Computed values

Q: What does DFT-r2SCAN give for the (110) surface of TiCoNiCu (space group P4mm, No. 99) (slab thickness = 6.3 Å) (remark: doubtful)?
A: The work function is 4.69 eV.

Q: What does DFT-PBEsol give for the (11-20) surface of HgSnS (space group P3m1, No. 156) (slab thickness = 7.9 Å)?
A: The electron affinity χ is 3.98 eV.

Task: estimate the DFT-HSE06 result for LaYO3 (space group P-6m2, No. 187).
Answer: theoretical VBM–CBM gap 3.17 eV

Task: estimate the TASK result for the (100) surface of AgZnAsO4 (space group I-4, No. 82) (slab thickness = 5.0 Å).
Answer: theoretical VBM–CBM gap 3.73 eV